Calculated properties

Q: What does HSE06+D3(BJ) give for C4H10Se (space group P1) (on the lattice of C4H10S)?
A: The electron effective mass is 0.90 m_e.

Q: What does r2SCAN give for Pb2Hf2ZrO8 (space group C2/m) (at 15 GPa) (remark: doubtful)?
A: The electron effective mass is 1.16 m_e.

Task: estimate the r2SCAN+D4 result for SiH₃F (space group P2₁/c) (under +2.25% shear between [001] and [010]).
Answer: electron effective mass 0.91 m_e

Q: What does PBEsol+D3 give for BaBi₂Al₂O₇ (space group R32)?
A: The electron effective mass is 0.86 m_e.